First-principles data

When an O atom (bonded to 1 In, 2 Ga and 1 Zn; 2.88 Å from the defect) at an O vacancy holding one H (charge +1; as H on metal; the missing O was bonded to 1 In, 1 Ga and 2 Zn; nearest metals Zn at 2.1 Å, Ga at 2.1 Å, In at 2.1 Å, Zn at 2.3 Å and Zn at 3.3 Å) in a-InGaZnO4 is calculated with LAK on r²SCAN geometries (remark: such values missed their lab check; a learned potential made the glass), the ¹⁷O quadrupole coupling C_Q (eQV_zz/h) is 2.70 MHz.